When a Ge3≡Ge• dangling bond near the SiO₂/Ge(001) interface (d_int = 0.7 Å (in Ge, from interface #1)) is calculated with HISS (remark: one site in one model; one charge is only metastable; the same calculation in HSE06 failed its lab check on Si and SiC), the energy of the +1/0 charge transition level above the valence-band maximum of germanium is -0.33 eV.
We ran HSE06 on Ge dangling bond back-bonded to two Ge and one O near the HfO₂/Ge(001) interface (0.3 Å deep in Ge, interface 2, bottom Ge(001)/HfO₂ interface) (remark: one site in one model; one charge is only metastable; this method failed its lab check on Si and SiC) and found that its energy of the +1/0 charge transition level above the valence-band maximum of germanium is -0.26 eV.